Computed values

a single W adatom on Cu(110) / transition-state theory on PBEsol with r²SCAN+rVV10's prefactor (remark: the same calculation in r2SCAN+rVV10 missed its lab check on barriers; the adatom is metastable, as it's lower once it enters or rearranges the surface; functionals disagree on its spin; the prefactor is assumed, and may be tenfold off; only a scale, as the barrier is under 3 kT) / single-path hopping rate in the most favorable direction at 250 °C: 3.1e+11 s⁻¹ / single-path hopping rate in the most favorable direction at 400 °C: 5.2e+11 s⁻¹
isolated Mo adatom on Ru(0001) whose top layer contains Ir at a fraction of 1/4 / transition-state theory on PBEsol with r²SCAN+rVV10's prefactor (remark: not checked against measurements; the added element's arrangement is assumed) / single-path hopping rate in the most favorable direction at 25 °C: 26 s⁻¹ / single-path hopping rate in the most favorable direction at 100 °C: 4300 s⁻¹ / single-path hopping rate in the most favorable direction at 250 °C: 1.5e+06 s⁻¹ / single-path hopping rate in the most favorable direction at 400 °C: 3.8e+07 s⁻¹
isolated Cu adatom on Ta(110) whose top layer contains Au at a fraction of 1/4 / transition-state theory on r²SCAN+rVV10 (remark: not checked against measurements; the added element's arrangement is assumed) / single-path hopping rate in the most favorable direction at 25 °C: 5000 s⁻¹ / single-path hopping rate in the most favorable direction at 100 °C: 280000 s⁻¹ / single-path hopping rate in the most favorable direction at 250 °C: 2.7e+07 s⁻¹ / single-path hopping rate in the most favorable direction at 400 °C: 3.4e+08 s⁻¹
a single Cu adatom on W(110) with Ga in a quarter of its top layer / transition-state theory on PBEsol with r²SCAN+rVV10's prefactor (remark: not checked against measurements; the added element's arrangement is assumed) / single-path hopping rate in the most favorable direction at 25 °C: 430 s⁻¹ / single-path hopping rate in the most favorable direction at 100 °C: 35000 s⁻¹ / single-path hopping rate in the most favorable direction at 250 °C: 5.4e+06 s⁻¹ / single-path hopping rate in the most favorable direction at 400 °C: 8.8e+07 s⁻¹
isolated Mo adatom on Co(0001) whose top layer contains Mn at a fraction of 1/4 / transition-state theory on RPBE (remark: not checked against measurements; the added element's arrangement is assumed) / single-path hopping rate in the most favorable direction at 25 °C: 2800 s⁻¹ / single-path hopping rate in the most favorable direction at 100 °C: 200000 s⁻¹ / single-path hopping rate in the most favorable direction at 250 °C: 2.6e+07 s⁻¹ / single-path hopping rate in the most favorable direction at 400 °C: 3.8e+08 s⁻¹
single P atom adsorbed on Mo(110) / transition-state theory on RPBE with r²SCAN+rVV10's prefactor (remark: the same calculation in r2SCAN+rVV10 missed its lab check on barriers) / single-path hopping rate in the most favorable direction at 25 °C: 0.32 s⁻¹ / single-path hopping rate in the most favorable direction at 100 °C: 140 s⁻¹ / single-path hopping rate in the most favorable direction at 250 °C: 140000 s⁻¹ / single-path hopping rate in the most favorable direction at 400 °C: 6.3e+06 s⁻¹